Simulation summary

r2SCAN+rVV10//rev-vdW-DF2 predicts that the reaction cyclo[CCCH(O)CHCH]* → cyclo[CCCCH(O)CH]* + H* on Ru(10-15) (remark: not checked against measurements) has a ΔE of reaction with adsorbates at infinite separation of 0.00 eV.